Formula; Symmetry; System; Theory; Remark; Result
clean Si(100)-p(2×2) surface with asymmetric dimers; -; "surface Si atom (bonded to 3 Si, and to S of the adsorbate; 0.3 Å below the adsorbate-free surface's top heavy atom) beside reacted EtSH (split into C2H5S (on Si) and H (on Si)), coverage 0.85 per nm²"; r2SCAN+rVV10; other products may be lower; "lower end of the Si–Si bond-length range 2.35 angstrom; Si-Si bond length (max) 2.41 angstrom; d(Si–S_ads) 2.14 angstrom"
rhombohedral YOF; R-3m; B on O's site, in the growth that favours it most, with chemical potentials relative to the elements of -0.95 eV for B and -6.61 eV for O; r2SCAN with HSE06 band edges; "an unsure finite-size correction; not checked against measurements"; "E_form at the VBM (q = +4) -9.98 eV; E_form at the VBM (q = -3) 20.22 eV"
bare a-Al2O3; -; reaction Ru(EtCp)2 → Ru(EtCp)* + EtCp* (Ru(EtCp)2 = bis(ethylcyclopentadienyl)ruthenium), 1.11 nm² cell, gas at 10 Pa; transition-state theory on ωB97M-V//r2SCAN+rVV10; "r2SCAN+rVV10 missed its lab check on sticking probabilities; one patch of a glass that a learned potential made; the saddle covers only part of the step"; log10(k_−1/s⁻¹) for the reverse step at 250 °C 8.6
bixbyite In2O3; Ia-3; Na on In's site, in its lowest form at each charge; HSE06; not checked against measurements; "trace of the relaxation volume tensor for q = -2, EF at the VBM 5.9 Å3; relaxation volume at charge -2, Fermi level at the bottom of the conduction band -5.9 Å3; dE_f/dε_∥ ((001) biaxial strain, tension positive, charge state -2, EF = E_VBM) -65 meV/%; rate of change of the formation energy with uniaxial-stress tensile strain along [110], q = -2, Fermi energy at the valence band edge, lowest value over orientations -26 meV/%; strain coefficient of the formation energy (tension positive) for uniaxial loading along [110] with free lateral relaxation, most positive over orientations, charge -2, Fermi level at EV -17 meV/%"
interstitial B at the Σ5 (310)[001] symmetric tilt grain boundary in bcc Mo; -; one B atom per 0.31 nm² of boundary, pulled along its normal at 0 K with the lateral lattice held, 52-site bicrystal 5.2 Å across at its narrowest with boundaries 13 Å apart; PBEsol; "not checked against measurements; usually a few % past an instability"; highest normal stress reached in ideal tensile deformation 33.5 GPa
decomposition of SiCl2I* into SiClI* and Cl* over Si/Ti-terminated TiSi2(131) in the C54 phase (lattice constants ordered a < b < c); -; -; harmonic transition-state theory on RPBE//rev-vdW-DF2; "the saddle is mainly another motion than the bond's breaking; further bonds break past the saddle"; "log10 kf(200 °C) in s⁻¹ 7.7; log10 kf(300 °C) in s⁻¹ 8.5; log10 kf(400 °C) in s⁻¹ 9.1; log₁₀(k_−1/s⁻¹), reverse step, per site with θ = 1 for each reacting adsorbate, T = 300 °C -1.6"
MoOS + S⁻ channel of DEA to gaseous MoOS2; -; -; CCSD(T)//ωB97X-D3(BJ); "not checked against measurements; some of this molecule's thresholds have a large triples correction"; thermodynamic energy threshold E_thr at 0 K 2.26 eV
the reaction SiF* + H* → HF* + Si* on Si-terminated tetragonal MoSi2(112); -; -; harmonic transition-state theory on r2SCAN+rVV10//rev-vdW-DF2; "the same calculation in rev-vdW-DF2 missed its lab check on barriers; the surface itself rearranges"; "common logarithm of the rate constant of the forward reaction in s⁻¹ per site, at 200 °C and unit coverages -11.4; common logarithm of the rate constant of the forward reaction in s⁻¹ per site, at 300 °C and unit coverages -7.1; common logarithm of the rate constant of the forward reaction in s⁻¹ per site, at 400 °C and unit coverages -4.1"
Al1 Rh1; Pm-3m; freestanding NW (wire axis ∥ [110], D = 0.8 nm), 16 atoms per repeat, as Al8Rh8; r2SCAN; -; "fractional coordination loss 1 − ⟨Z⟩/Z_bulk of the ideal cut (neighbors within 3.09 Å) 34 %; fraction of atoms with CN < CN_bulk in the ideal bulk-truncated structure 88 %"
reaction AlH2(Me-amd)* → AlH(Me-amd)* + H* on Rh(111); -; Me-amd: N,N'-dimethylacetamidinate; optB88-vdW//rev-vdW-DF2; "the same calculation in rev-vdW-DF2 missed its lab check; the path may not begin at the reactant's pose; no saddle was found on the path"; highest energy on the proposed pathway, relative to the vapor-phase reactant -3.56 eV
the Σ15 (5-12)[11-2] symmetric tilt grain boundary in fcc Ag; -; -; r2SCAN; -; r_max of interstitial sites (site centre to nearest nucleus) 2.45 angstrom
Mo substituting for Al at the Σ5 (210)[001] symmetric tilt grain boundary in L12 Al3Sc; -; 2.68 solute atoms per nm²; r2SCAN; -; "closest Mo-Al approach 2.70 angstrom; closest Mo-Sc approach 2.92 angstrom; additional expansion perpendicular to the boundary plane vs. the clean boundary -0.01 angstrom"
gaseous NbMe⁺; -; quartet, cation of: methylniobium; PBE0-D3(BJ)//ωB97X-D3(BJ); the doublet is spin-contaminated, so the true gap may differ much; electronic energy of the doublet relative to the quartet 0.60 eV
t-ZrO2:Ga (P42/nmc) with 12.5% Ga on the cation sublattice and 3.12% charge-compensating V_O on the O sublattice; -; clamped to the polar phase's (111) plane at +2% biaxial strain, in its own lowest orientation, one quasi-random Zr28Ga4O62 cell; LDA; "not checked against measurements; the tetragonal cell is distorted, and is tetragonal only on average"; "short lattice constant of the pseudocubic cell 5.058 angstrom; intermediate pseudocubic lattice parameter 5.063 angstrom; longest pseudocubic axis 5.162 angstrom"
gas-phase reaction MoO2Br2 + SiH(NH2)3 → MoH(O)2Br + SiBr(NH2)3; -; "second reactant: a molecular model of a hydride on nitride; surface modeled: silicon nitride"; transition-state theory with Eckart tunneling on r2SCAN-D4//ωB97X-D3(BJ) (ωB97X-V for some structures); "not checked against measurements; another of the model's groups binds in the highest saddle, which may lie too low"; "log10(k∞/cm³ molecule⁻¹ s⁻¹) at 100 °C -20.0; log10(k∞/cm³ molecule⁻¹ s⁻¹) at 200 °C -19.2; log10(k∞/cm³ molecule⁻¹ s⁻¹) at 300 °C -18.7; log10(k∞/cm³ molecule⁻¹ s⁻¹) at 400 °C -18.4"
single gas-phase pair of neutral Se and Sr atoms; -; lowest electronic state found, relative to the separate atoms; scalar-relativistic CCSD(T); not checked against measurements; "interatomic potential energy U(r) at r = 0.35 Å 5596.1 eV; interatomic potential energy U(r) at r = 0.4 Å 3878.4 eV; interatomic potential energy U(r) at r = 0.45 Å 2777.6 eV; interatomic potential energy U(r) at r = 0.5 Å 2063.3 eV; interatomic potential energy U(r) at r = 0.6 Å 1129.5 eV; interatomic potential energy U(r) at r = 0.7 Å 641.9 eV"